Simulation summary

With HISS, we obtain for a neutral zinc-site vacancy (site 2 of 3) in ordered Mg0.125Zn0.875O (space group I-42m) (32-atom simulation cell) a calculated widest DOS gap near the Fermi level E_F of 1.490 eV, a calculated highest occupied to lowest unoccupied eigenvalue gap of 1.479 eV, a total spin moment per cell of 2 Bohr magnetons and a largest single-site spin moment (m_max) of 0.468 Bohr magnetons.
Calculations on P substituting for O (site 3 of 3) in InMoO4F (space group C2/m) (1 in 16) with r2SCANh yield a calculated widest DOS gap near the Fermi level E_F of 2.188 eV, a calculated highest occupied to lowest unoccupied eigenvalue gap of 2.188 eV, a total spin moment per cell of 1 Bohr magnetons and a largest single-site spin moment (m_max) of 0.355 Bohr magnetons.